Compound & Symmetry & Case & Functional & Remark & Result \\
\hline
bare Si(100) p(2×2) surface with tilted dimers & - & N atom (bonded to 3 H, and to Si of the surface) of intact adsorbed NH3, coverage = 0.85/nm2 & HSE06 ΔSCF on r²SCAN+rVV10 geometries & not checked against measurements & core-level N 1s binding-energy shift (relative to N bonded to 3 H in gaseous NH3) 1.37 eV \\
bare α-Al2O3(0001) & - & ordered monolayer of the carboxylic acid C5H10O2 (R-COOH → RCOO* + H*, R = butyl, H* on a surface anion), 2.56 molecules per nm², 1 per cell & r²SCAN+rVV10 on rev-vdW-DF2 geometries & this kind of calculation missed its lab check; such changes were mostly too negative & change in work function on coating (the step in the vacuum level, with no band bending) -0.97 eV \\
bixbyite In2O3 & Ia-3 & Mn on In's site, charge 0, spin 2, on the In site with 6 O at a mean 2.19 Å, about C2 symmetry, nucleus: In with 6 O at 2.13 to 2.28 Å, 3.77 Å from the atom with the most spin, mean of 2 alike & PBEsol on HSE06 geometries & the isotropic part lacks core polarization & isotropic ¹¹⁵In hyperfine coupling a 20.9 MHz; axial ¹¹⁵In hyperfine coupling b (A∥ = a + 2b) 0.80 MHz \\
polar orthorhombic (Pca21) HfO2 with Sr on 6.25% of the cation sites and compensating vacancies on 3.12% of the O sites, with the dopants filling adjacent cation planes in turn, normal to the polar phase's b axis & - & stress-free, Hf30Sr2O62 cell & LDA & not checked against measurements & calculated band gap (counting any defect levels) 3.38 eV \\